Q: What does PET-OMat-S (machine-learned potential) give for AgAu₂N (P4/mmm)?
A: The V/N is 20.3 Å3/atom.

Q: What does HSE06@PBE give for a 2D sheet of SbAsN₂ (strained +2.25% along both in-plane axes)?
A: The electron affinity (EA) is 2.82 eV.

Task: estimate the LDA result for PbAs₂S₄ (Pnma) ((010)-plane biaxial strain: +0.75%).
Answer: computed minimum direct energy gap 0.870 eV

Q: What does PET-OMAD-S (machine-learned potential) give for InBN2 (P-6m2)?
A: The formation energy is 0.92 eV per atom.

Task: estimate the PET-MAD-S 1.6 (machine-learned potential) result for Y₂ScIn₃N₆ (C2) (under uniaxial strain of +0.8% in the [001] direction).
Answer: E_strain 0.723 meV per atom and stress along the uniaxial loading direction (positive for tension) 2.141 GPa

Q: What does vdW-DF give for RuCo₂PdSi₈ (P4/mmm) (at a pressure of 2 GPa)?
A: The computed VBM–CBM gap is 0.00 eV.

Q: What does PBEsol give for B1 YN (remark: without LO-TO splitting)?
A: The highest-frequency Γ mode without LO–TO splitting is 193 cm⁻¹.

Q: What does PBEsol give for RbHf₂PCl₆ (P4/mmm)?
A: The formation energy is -0.97 eV per atom.

Q: What does PBEsol give for GeSi₃O₈ (P3) (at a pressure of 1.5 GPa)?
A: The electron band mass is 0.61 m₀.

Q: What does PBEsol give for alpha-InI₃O₉?
A: The formation energy is -0.68 eV per atom.

Task: estimate the PET-OMAD-S+D3(BJ) (machine-learned potential) result for tetradymite-type Sb₂SeTe₂ (R3̄m) ((0001)-plane biaxial strain: +1.6%).
Answer: lowest Γ-point phonon frequency excluding acoustic modes (imaginary reported as negative) 55.58 cm⁻¹

Q: What does PBE give for SiSn (Pm3̄m)?
A: The formation energy is 0.48 eV per atom.